Computed values

Q: What does rev-vdW-DF2 give for the C(CH3)N(CH3)SiN(CH3) ring adsorbed on Ru(10-11)?
A: The d_min(C–Ru), adsorbate C to surface Ru is 2.16 Å, the d_min(N–Ru), adsorbate N to surface Ru is 2.13 Å, the d_min(Si–Ru), adsorbate Si to surface Ru is 2.44 Å, the C–C bond length in the adsorbate is 1.51 Å, the longest C–N bond in the adsorbed species is 1.48 Å and the intra-adsorbate N–Si bond length is 1.90 Å.